Q: What does LAK on r2SCAN geometries give for an In atom (bonded to 6 O; 3.73 Å from the defect) at interstitial H (charge -1; as a hydroxyl; nearest metals Zn at 2.4 Å, In at 2.5 Å, Zn at 2.6 Å, In at 2.8 Å and In at 3.1 Å) in amorphous In-Zn oxide (In:Zn = 2:1) (remark: such values missed their lab check, which had only other elements; a learned potential made the glass; metals trap two of the electrons, and in HSE06 such forms are almost never as stable as charge +1; includes a lasting rearrangement of the glass)?
A: The ¹¹⁵In quadrupolar coupling constant C_Q is 106 MHz.

Task: estimate the r2SCAN+rVV10 result for the reaction O-H* + Ga2Cl6 → O-Ga2Cl5* + HCl (first ligand exchange) on hydroxyl-terminated α-Al2O3(0001), 15.3 bridging OH per nm² (cell cross-section 1.37 nm² parallel to the surface).
Answer: Bader charge of the reacting H atom at the transition state 0.47 e and Bader charge of the reacting Ga atom at the transition state 1.85 e

Q: What does RPBE//rev-vdW-DF2 give for OC(O)CHC(O)O* → OC(O)CHCO* + O* on Pt(111) (remark: not checked against measurements)?
A: The energy of reaction with all species adsorbed separately is -0.07 eV.

Q: What does RPBE//r2SCAN+rVV10 give for the reaction Ta(NMe2)5 → Ta(NMe2)4* + NMe2* (dissociative adsorption) on unpassivated Al(111) surface (cell cross-section 1.10 nm² parallel to the surface) (remark: r2SCAN+rVV10 missed its lab check on barriers; a lower path may exist; a structure isn't fully relaxed; the saddle may be that of another motion)?
A: The activation energy for the back reaction is 0.51 eV.

Q: What does rev-vdW-DF2 give for Ti(cyclo[CCHCHCHCH]) adsorbed on Si/Ti-terminated Ti5Si3(0001) (remark: the program warned about an electronic state)?
A: The ΔΦ_ads at an area of 1.44 nm² per adsorbate is -0.49 eV and the highest adsorbate normal-mode frequency (harmonic approximation) is 3136 cm-1.

Task: estimate the HSE06 on r2SCAN+rVV10 geometries result for the parallel AbC BccB stacking of a GaSe-prototype AlSe layer on a SnS2 layer (stacking listed bottom to top, anions in uppercase, layers strained to a common in-plane lattice constant) (remark: not checked against measurements).
Answer: calculated bandgap 1.38 eV

Q: What does r²SCAN give for interstitial B in alpha-quartz SiO2 in P3221 (net spin 0 μB at charge +3 and 1 μB at charge +2) (remark: one charge is never the lowest (negative U); an unsure charge correction; one vibration describes it poorly; from an extrapolated curve; such values missed their lab check)?
A: The Huang-Rhys parameter for charge state +2, from the relaxed geometry of charge state +3 is 63.

Task: estimate the r²SCAN result for substitutional iridium on the zirconium site (Ir_Zr) in monoclinic zirconium oxide in P2_1/c, monoclinic (charge -3, atom: O with 1 Ir at 2.07 Å and 3 Zr at 2.11 to 2.25 Å, 2.1 Å from the defect).
Answer: ground-state Bader charge of O -1.25 e and shift in the QTAIM atomic charge of O from its value in the defect-free crystal 0.11 e

Q: What does r2SCAN+rVV10 give for HNMe2 adsorbed on GaAs(100)-(2×2), ending in As dimers with one H each (coverage 0.78 × 10¹⁴ cm⁻², molecular state)?
A: The d_min(N_ads-As_surf) is 2.56 Å.

Q: What does transition-state theory on r2SCAN+rVV10 with PBEsol's prefactor give for a single Fe atom adsorbed at the B step edge (triangular microfacet) of Ru(0001) (remark: this method missed its lab check on barriers; the program warned about an electronic state; the slab's magnetism may be an artefact)?
A: The intralayer hop rate per path on the terrace, 25 °C is 2.3e+08 s⁻¹, the intralayer hop rate per path on the terrace, 100 °C is 1.5e+09 s⁻¹, the intralayer hop rate per path on the terrace, 250 °C is 1.4e+10 s⁻¹ and the intralayer hop rate per path on the terrace, 400 °C is 4.5e+10 s⁻¹.

Q: What does HSE06-D3(BJ)//r2SCAN+rVV10 with a ωB97M-V cluster correction give for the reaction Ge2H6(g) → Ge2H5* + H* (dissociative adsorption) at the two atoms of the upper terrace's last dimer (bare Si and bare Si) on otherwise H-terminated Si(001)-(2×1) with rebonded SB steps (cell cross-section 4.73 nm² parallel to the surface) (remark: r2SCAN+rVV10 missed its lab check on barriers)?
A: The activation energy from the adsorbed state is 0.25 eV, the relative energy of the transition state (zero = separated reactants) is -0.24 eV, the activation energy for the back reaction is 2.50 eV and the overall kinetic barrier (largest cumulative energy climb between any state and a later one) is 0.25 eV.

Q: What does harmonic transition-state theory on optB88-vdW//rev-vdW-DF2 give for the HBr* → Br* + H* step on HfSi(210) terminated by Si (axes b < c < a) (remark: the same calculation in rev-vdW-DF2 missed its lab check on barriers; the saddle is mainly another motion than the bond's breaking)?
A: The log10 of the forward rate coefficient in s⁻¹ at 200 °C is 12.8, the log10 of the forward rate coefficient in s⁻¹ at 300 °C is 12.9, the log10 of the forward rate coefficient in s⁻¹ at 400 °C is 12.9, the common logarithm of the rate constant of the back reaction in s⁻¹ per site, at 300 °C and unit coverages is 0.0 and the log10 of the fraction of gas-phase collisions with the surface that lead to reaction at 300 °C is 0.0.